Computed values

compound, system, functional, remark, yttrium 3d core-electron binding energy minus its value at the same site in the defect-free lattice [eV], Y 3d core-level binding energy shift relative to the average over Y sites in the perfect crystal [eV], Y 3d initial-state CLS vs. the equivalent site in defect-free bulk [eV], ΔEB(Y 3d) due to final-state effects (vs. the same site in the pristine host) [eV]
cubic yttrium(III) oxide, "F–F defect pair (F_O–F_O), charge 0, atom: Y with 4 O at 2.21 to 2.32 Å and 2 F at 2.32 to 2.56 Å, 2.2 Å from the defect", r²SCAN ΔSCF, "such values missed their lab check, which had only other elements", 0.00, -0.03, 0.38, -0.38